amorphous InGaZnO4 cooled from the melt at 3 K/ps, In atom (bonded to 5 O; 2.33 Å from the defect) at an O vacancy holding two H (charge +2; as one H on metal and a hydroxyl; the missing O was bonded to 3 Ga; nearest metals Ga at 1.6 Å, Ga at 2.1 Å, Ga at 2.7 Å, Ga at 2.9 Å and In at 3.4 Å) | r2SCAN (remark: not checked against measurements; a learned potential made the glass; includes a lasting rearrangement of the glass; without the cell's charged background, about 0.2 eV higher per unit of positive charge; with the core hole its sign may differ) | In 1s BE shift (initial state only) vs. mean In BE of the defect-free film: 0.06 eV | ΔE_B(In 1s, initial state) with respect to the same site in the defect-free cell: 0.56 eV